When the reaction O-H* + Ir(EtCp)(cod) → O-Ir(cod)* + EtCpH (first ligand exchange; cod = 1,5-cyclooctadiene) on α-cristobalite SiO2(101) with 4.9 single silanols per nm² (1.63 nm² cell) is calculated with r²SCAN+rVV10, the zero-point energy correction to the adsorption energy before reaction is 0.01 eV and the zero-point energy correction to the reaction energy from the separated reactants to the separated products is -0.03 eV.
When the etch step (*Si)GeH3 + H(g) → *Si• + GeH4(g) (H• breaking the last Ge-Si back bond, from the Ge side) on H-Si(111) surface with each top Si atom singly terminated (cell area 1.15 nm²) is calculated with r²SCAN+rVV10, the ZPE correction to the reactant adsorption energy is 0.02 eV and the zero-point energy correction to the reaction energy from separated reactants to separated products is 0.17 eV.